{"formula": "rhombohedral ScGaAl2O6", "sg": "R3", "case": "Al_Ga^{×} defect, 40-atom cell", "xc": "DFT-PBEsol", "mean outward relaxation of the nearest neighbours around the defect [Å]": -0.055, "maximum displacement of a host atom from its unrelaxed position [Å]": 0.066}
{"formula": "(11-20)-oriented trigonal AlGaN2 surface", "sg": "P3m1", "case": "6.3 Å film", "xc": "DFT-PBE", "VBM depth below vacuum [eV]": 5.84}
{"formula": "rock-salt HfN", "case": "Zr_Hf defect, 6.25% Zr", "xc": "DFT-PBE", "a [Å]": 4.551, "mean dopant-site bond length (CN = 6) [Å]": 2.309, "relative change in volume per atom [%]": 0.215}
{"formula": "theta-Al2Cu", "sg": "I4/mcm", "xc": "DFT-PBE", "a [Å]": 6.055, "c lattice constant [Å]": 4.885, "measured": "a = 6.07, c = 4.89 Å (khatyrkite, X-ray diffraction)"}
{"formula": "NaAuSe", "sg": "P63/mmc", "case": "(11-20) surface, 4.4 Å film", "xc": "revPBE+D3", "remark": "doubtful: it includes the strain energy of another functional's geometry", "specific surface energy [J m⁻²]": 0.73}
{"formula": "PtSb2", "sg": "P-3m1", "case": "(10-10) surface, 3.5 Å film", "xc": "PBE+D3(BJ)-ATM+SOC", "theoretical band gap E_g [eV]": 0.00, "measured": "bulk PtSb2 (pyrite, Pa-3): band gap 0.1 eV (indirect, optical absorption)"}
{"formula": "(11-20)-oriented hexagonal CoCu surface", "sg": "P-6m2", "case": "7.4 Å film", "xc": "DFT-PBEsol", "work function φ [eV]": 4.51}
{"formula": "orthorhombic Bi2PCl2I", "sg": "Pmn21", "case": "ultrathin sheet, 1 layer", "xc": "PBE+D3(BJ)", "theoretical direct band gap [eV]": 1.310}